DFT results

M06-HF gives trigonal ScY3La2Se9 (P3m1, #156) a calculated band gap Eg of 6.3 eV.
DFT-PBEsol gives monoclinic InRbI4O12 (C2, #5) (+1% biaxial strain in (001), no Poisson relaxation) a strain energy of 0.217 meV per atom and an average in-plane stress (tensile positive) of 0.518 GPa.
CHGNet 0.3.0 (machine-learned potential) predicts that PbVNO2 (P4/mmm) has a minimum optical phonon frequency ω_min at the Γ point (imaginary modes negative) of -391.6 cm-1.
MGGAC predicts that monoclinic WMoTi4Se2Te10 (Cm, #8) (under uniaxial strain of -3% in the [010] direction) has a calculated band gap Eg of 0.0 eV.
DFT-PBEsol gives tetragonal GaMn6Ge (P4/mmm, #123) (remark: not the ground state) an average volume per atom of 12 Å³ per atom.
Experimentally, SbSeI (Pnma) has a formation enthalpy of -22.3 kcal/mol (vapour pressure measurement). rev-vdW-DF2 predicts that SbSeI (P63mc) has a formation energy of -0.5 eV per atom.
GW (G0W0@HSE06) gives monoclinic C2H4N4 (P21/c, #14) a calculated Eg (direct) of 7.779 eV.
SevenNet-0 (machine-learned potential) predicts that BeCu3O4 (P-43m) (remark: doubtful: the cell is unstable against strain in DFT) has a Hill-averaged shear modulus GH of 29.81 GPa, an aggregate Young's modulus Y (VRH) of 83.58 GPa, an elastic stiffness coefficient c11 of 164.6 GPa, an elastic stiffness coefficient c12 of 130.8 GPa, an elastic stiffness coefficient c44 of 43.58 GPa and a Poisson's ratio (Voigt–Reuss–Hill average) of 0.402.